First-principles data

MACE-MPA-0 (machine-learned potential) run on (10-11) FeNi6 surface [R-3, No. 148], 4.1-Å-thick slab finished: surface formation energy = 2.42 J m-2
r2SCAN+SOC run on (10-10) Ba2Au6Ge3 surface [P-62m, No. 189], 13.6-Å-thick slab (remark: doubtful: it includes the strain energy of another functional's geometry) finished: surface formation energy = 0.51 J m-2
DFT-LDA run on monoclinic ScOF [P21/c], (010) surface, 5.1 Å film (remark: doubtful: it includes the strain energy of another functional's geometry) finished: surface formation energy = 2.18 J m-2
DFT (r2SCAN) run on (110) Co2ZnGe surface [P4/mmm, No. 123], 4.0-Å-thick slab finished: surface formation energy = 1.24 J m-2
DFT (r2SCAN) run on (110) La2InGa surface [Fm-3m, No. 225], 13.5-Å-thick slab finished: surface formation energy = 0.88 J m-2
WC run on (111) Rb2NbCl6 surface [Fm-3m, No. 225], 11.5-Å-thick slab (remark: doubtful: it includes the strain energy of another functional's geometry) finished: surface formation energy = 0.08 J m-2
MACE-MPA-0 (machine-learned potential) run on (001) WTi3O8 surface [Immm, No. 71], 10.0-Å-thick slab finished: surface formation energy = 0.52 J m-2
DFT (r2SCAN) run on (100) ZrRuPdGa surface [I-4m2, No. 119], 4.2-Å-thick slab finished: surface formation energy = 1.72 J m-2